First-principles data

crystal	space group	case	theory	result
Pb2TiVS6	Pmm2	+1.6% biaxial strain in the (001) plane	LDA	magnetic moment 0.09 μ_B/atom
potassium niobium oxide (KNbO3)	C2/m	-	PBEsol	⟨d⟩ from the K site to its 4 NNs 2.583 Å
AsAlO3	R3m	at a pressure of 6 GPa	PBEsol+D3(BJ)	atomic volume 10.4 Å³ per atom
Ga3P2As	I-4m2	on the lattice of In3P2As	GFN1-xTB (tight binding)	second-order elastic constant C44 27.96 GPa; Poisson's ratio (Voigt–Reuss–Hill average) 0.148; polycrystalline P-wave velocity 4.197 km/s; S-wave velocity of the polycrystalline material 2.697 km/s; θD from elastic constants 293.8 K